Calculated properties

Crystal	Symmetry	System	Theory	Remark	Result
bare CoSi2(111), ending in a Si-Co-Si trilayer	-	ordered monolayer of the amine C18H39N (R-NH2 → RNH2*, R = octadecyl), 5.47 molecules per nm², 2 per cell	BEEF-vdW on rev-vdW-DF2 geometries	not checked against measurements; not every molecule is bonded to the surface	reaction energy per molecule (from the uncoated surface and the gas, negative if favourable) 0.19 eV
AlN(10-10) passivated with one NH2 group on every outermost Al and one H atom on every outermost N	-	band of the bend of NH bonded to Al and Hf (mixed with the antisymmetric Hf-N stretch of NH2 bonded to Hf; the lower in wavenumber of 2 such; one mode per cell) at the reacting site after the step N-H* + N-Hf(NH2)3* → (N)2Hf(NH2)2* + NH3 (earlier: HfCl4 binds at N-H and loses Cl as HCl, then NH3 replaces the grafted group's Cl with NH2, releasing HCl (three times)), simulation cell of 0.9 nm²	r2SCAN+rVV10	the product may have lower forms	harmonic wavenumber 560 cm-1
amorphous multicomponent oxide with In, Ga and Zn cations in a mole ratio of 2:1:1	-	Ga atom (bonded to 4 O; 3.42 Å from the defect) at an O vacancy (charge +2; the missing O was bonded to 2 Ga and 1 Zn; nearest metals Ga at 1.8 Å, Zn at 1.9 Å, Ga at 2.7 Å, Ga at 2.7 Å and Ga at 3.4 Å)	LAK on r2SCAN geometries	such values missed their lab check; a learned potential made the glass	quadrupole coupling C_Q of ⁷¹Ga 11.6 MHz
gas-phase protolysis Pt(CH3)3Cp + HCOOH → Pt(HCOO)(CH3)2Cp + CH4	-	-	ωB97X-D3(BJ)	-	reaction entropy at 298 K and 1 bar -46.0 J/(mol K)
W	Im-3m	randomly placed Re atoms on W sites, N_defects/N_sites = 6.0/100	r2SCAN on PBEsol geometries	-	density of states at the Fermi level 0.49 states/(eV atom)
amorphous In-Ga mixed oxide with a molar In-to-Ga ratio of 1:5	-	O atom (bonded to 3 Ga; 3.12 Å from the defect) at interstitial H (charge -1; as H on metal; nearest metals Ga at 1.7 Å, Ga at 1.8 Å, Ga at 2.7 Å, Ga at 3.2 Å and Ga at 3.2 Å)	r²SCAN	not checked against measurements; a learned potential made the glass; usually not the lowest form at this charge; without the cell's charged background, about 0.2 eV higher per unit of positive charge; with the core hole its sign may differ	initial-state O 1s binding-energy shift (relative to its element's mean in the defect-free film) -0.15 eV; initial-state O 1s binding-energy shift (relative to the same atom without the defect) 0.07 eV
interstitial H near the interface of HfO2/SiO2 on Si0.75Ge0.25(001) strained to Si	-	0.3 Å into the amorphous SiO2 from interface 4, the lower (001) face of Si0.75Ge0.25 against SiO2, bonded to 1 O at charge +1, bonded to 1 Si at charge -1	HSE	one site in one model; not converged with the cell's size; its depth differs with its charge; this method missed its lab check; includes rebonding	mass-weighted displacement ΔQ between the charge states (+1/-1) 23.0 amu^½ Å
Pd2Si	P-62m	Fe migration by the vacancy mechanism, on Pd's site, paired with a vacancy of Pd	RPBE on r2SCAN geometries	not checked against measurements	solute-vacancy binding energy (positive if they attract) 0.03 eV
Pd at the coincidence interface of Ru(0001) with β-Si3N4(0001)	-	1.58 nm² of interface per solute atom, surface cell ratio 25:3, relative rotation 30°, residual Si3N4 strain 2.6% / 2.6%	r²SCAN	this method missed its lab check; an idealized interface, with no sites tried inside the Si3N4; the fracture surfaces are metastable	Rice-Wang change in the work of separation per solute atom (negative if embrittling) (solute on the Ru fracture surface) -0.03 eV; change in the work of separation per area (solute on the Ru fracture surface) 0.00 J/m²
baddeleyite-type HfO2	-	N interstitial defect next to substitutional Sn on the Hf site, charge 0, spin 1/2, about C1 symmetry, nucleus: N with 1 O at 1.32 Å, 1 Sn at 2.09 Å and 2 Hf at 2.25 to 2.41 Å, part of the defect and with the most spin	PBEsol on HSE06 geometries	the sign means little, as η is near 1	quadrupole coupling eQVzz/h of ¹⁴N 3.79 MHz
α-cristobalite SiO2(101) with 4.9 single silanols per nm²	-	band of the bend of OH bonded to La and Si (mixed with the Si-O stretch of OH bonded to La and Si; the 2nd highest in wavenumber of 3 such; one mode per cell) at the reacting site after the step La-O-H* + HfCl4 → La-O-HfCl3* + HCl (earlier: LaCp3 binds at O-H and loses Cp as CpH, then H2O replaces the grafted group's Cp with OH, releasing CpH (twice)), 1.6 nm² cell	rev-vdW-DF2	such values missed their lab check in r2SCAN+rVV10; the product may have lower forms	harmonic wavenumber 912 cm-1
V2N	P-31m	dissolved Os, chemical potentials bounded by the elemental phases or spontaneous vacancy formation, competing compounds not considered	PBEsol on r2SCAN geometries	not checked against measurements	equilibrium activation energy of diffusion as an interstitial, from its most stable site (V-rich) 5.32 eV; equilibrium activation energy of diffusion as an interstitial, from its most stable site (N-rich) 7.01 eV